Computed values

MoI adsorbed on the Mo(110) surface was studied in r²SCAN+rVV10//rev-vdW-DF2 (remark: the same calculation in rev-vdW-DF2 missed its lab check; some starts fell apart, so it may be short-lived), where its formation energy w.r.t. Mo(s) + HI(g) + H2(g) equals -1.56 eV.
Within RPBE//rev-vdW-DF2, adsorbed O atom on CO-precovered Ru(0001), CO precoverage 9.8 × 10¹⁴ cm⁻² (slab area 1.02 × 10⁻¹⁴ cm² per cell) (remark: the same calculation in rev-vdW-DF2 missed its lab check on clean surfaces) is found to have a ΔE_f [H2O(g)/H2(g) reference] of 0.42 eV and a weakening of adsorption relative to the clean surface (positive if weaker) of 0.60 eV.
Within RPBE//rev-vdW-DF2, OH adsorbed on Al-terminated γ-TiAl(110) (remark: the same calculation in rev-vdW-DF2 missed its lab check) is found to have a ΔE_f [H2O(g)/H2(g) reference] of -0.87 eV.
Within HISS, interstitial Cl in non-crystalline InGaZnO4 (site with chloride when q = -1, Cl–Ga and Cl–Zn bond lengths 2.35 and 2.54 Å respectively, n-type limit with E_F at the CBM, vs. 1/2 Cl2) (remark: a learned potential made the glass; not checked against measurements; one site in one model) is found to have an E^f (q = -1) of -1.01 eV.
interstitial H near the interfaces of the HfO2/SiO2 stack on Si(110) (1.7 Å into the amorphous HfO2 from interface 3, the second interface of SiO2 with HfO2, bonded to 1 O at charge +1, bonded to 2 Hf at charge -1, Fermi level at the VBM of Si, against H2 molecules) was studied in r²SCAN (remark: one site in one model; not checked against measurements), where its defect formation energy E_f for q = +1 equals -0.80 eV, its defect formation energy E_f for q = 0 equals 2.30 eV and its defect formation energy E_f for q = -1 equals 1.43 eV.
Within RPBE//rev-vdW-DF2, AlHCl on Al-terminated Al3Ta(110) (remark: the same calculation in rev-vdW-DF2 missed its lab check) is found to have an energy of formation from Al(s) and HCl(g) of -1.31 eV.
SiH2I adsorbed on Si-terminated NiSi2(111) was studied in r²SCAN+rVV10//rev-vdW-DF2 (remark: the same calculation in rev-vdW-DF2 missed its lab check), where its formation energy taking SiH4(g), HI(g) and H2(g) as reference states equals -1.69 eV.
Within rev-vdW-DF2, Co(cyclo[CCHCHCHCH]) adsorbed on Si-terminated CoSi2(111) (remark: this method missed its lab check) is found to have a formation energy w.r.t. Co(s) + CH4(g) + H2(g) of 4.91 eV.
dmap adsorbed on Al-terminated θ-CuAl2(001) (dmap: 1-dimethylamino-2-propoxide) was studied in RPBE//rev-vdW-DF2 (remark: the same calculation in rev-vdW-DF2 missed its lab check), where its formation energy (gas-phase reference states: CH4, H2O, NH3, H2) equals 4.50 eV.
Within RPBE//rev-vdW-DF2, SiH3SiH/t-WSi2(112) (Si-terminated) (remark: the same calculation in rev-vdW-DF2 missed its lab check) is found to have a ΔE_f [SiH4(g)/H2(g) reference] of -0.22 eV.
CHCHC adsorbed on Rh(111) was studied in optB88-vdW//rev-vdW-DF2 (remark: the same calculation in rev-vdW-DF2 missed its lab check), where its ΔE_f [CH4(g)/H2(g) reference] equals 3.22 eV.
Within rev-vdW-DF2, BHF adsorbed on the Ir(211) surface (remark: this method missed its lab check; some starts fell apart, so it may be short-lived) is found to have a formation energy taking BH3(g), HF(g) and H2(g) as reference states of -2.72 eV.
Within optB88-vdW//rev-vdW-DF2, SiHCl adsorbed on Si-terminated TiSi(210) (axes b < c < a) (remark: the same calculation in rev-vdW-DF2 missed its lab check) is found to have a formation energy taking SiH4(g), HCl(g) and H2(g) as reference states of -1.59 eV.
Cp adsorbed on Si-terminated tetragonal MoSi2(112) was studied in r²SCAN+rVV10//rev-vdW-DF2 (remark: the same calculation in rev-vdW-DF2 missed its lab check; the surface itself rearranges), where its ΔE_f [CH4(g)/H2(g) reference] equals 5.64 eV.
cyclo[C(CH2CH3)(SiCl2)CHCHCHCH] adsorbed on Si-terminated IrSi(011) (axes b < a < c) was studied in rev-vdW-DF2 (remark: this method missed its lab check), where its formation energy (gas-phase reference states: CH4, SiH4, HCl, H2) equals 2.40 eV.
molecular N2 trapped interstitially in an amorphous In/Ga/Zn oxide, In:Ga:Zn = 10:1:1 (E_F = E_C, N2 gas reference, site bordering a void, molecular N2 for q = 0, one N without metal bonds, the other with N–Zn bond length 2.32 Å) was studied in HSE06 (remark: a learned potential made the glass; not checked against measurements; without dispersion; one site in one model), where its E^f (q = 0) equals 2.01 eV.
interstitial Cl in amorphous In-Ga oxide (In:Ga = 1:2) (at a site where it rests at charge -1 as a chloride ion, with Cl bonded to Ga at 2.45 Å, In at 2.50 Å, In at 2.67 Å, Fermi level at the conduction band minimum, against ½Cl2) was studied in DD-PBE0 (remark: a learned potential made the glass; not checked against measurements; one site in one model; includes a lasting rearrangement of the glass), where its E^f (q = -1) equals -0.87 eV.
SiCl2CH2CHCH2(ads) on NiSi(111) with Ni/Si termination was studied in RPBE//rev-vdW-DF2 (remark: the same calculation in rev-vdW-DF2 missed its lab check), where its formation energy (gas-phase reference states: CH4, SiH4, HCl, H2) equals 0.90 eV.
O_i in a-In-Ga-O (In:Ga = 1:5) (at a site where it rests at charge 0 as a peroxide ion, with O bonded to Ga at 1.88 Å, Ga at 1.96 Å, and O bonded to Ga at 1.87 Å, Fermi level at the conduction band minimum, against ½O2) was studied in r²SCAN (remark: a learned potential made the glass; not checked against measurements, and a related check on crystals missed; a single hole may be bound too weakly; one site in one model), where its E^f (q = -1) equals 0.28 eV.
Within HISS, substitutional N at the O site in a-InGaZnO with In:Ga:Zn = 2:1:2 (at an O site with original bond lengths of 1.82 and 1.85 Å (Ga–O) and 1.98 Å (Zn–O), E_F at the CBM, relative to ½N2 and ½O2) (remark: a learned potential made the glass; not checked against measurements, and a related check on crystals missed; one site in one model) is found to have an E^f (q = +1) of 5.80 eV and an E^f (q = -1) of 3.73 eV.
Within optB88-vdW//rev-vdW-DF2, C2H5 on the Si-terminated (111) surface of C54-phase TiSi2 (remark: the same calculation in rev-vdW-DF2 missed its lab check) is found to have a ΔE_f [CH4(g)/H2(g) reference] of 0.87 eV.
Within rev-vdW-DF2, Mo((CH3)3CN)2(N(CH3)2)(NH) adsorbed on Mo/N-terminated β-Mo2N(001) (remark: this method missed its lab check; the program warned about an electronic state) is found to have a formation energy referenced to solid Mo and gas-phase CH4, NH3 and H2 of 3.26 eV.
Within rev-vdW-DF2, SiH2OCH3 adsorbed on Si-terminated ZrSi2(021) (axes c < a < b) (remark: this method missed its lab check) is found to have a formation energy (gas-phase reference states: CH4, H2O, SiH4, H2) of -0.93 eV.
Co(tmeda) adsorbed on Co(0001) (tmeda: tetramethylethylenediamine) was studied in rev-vdW-DF2 (remark: this method missed its lab check), where its formation energy referenced to solid Co and gas-phase CH4, NH3 and H2 equals 4.53 eV.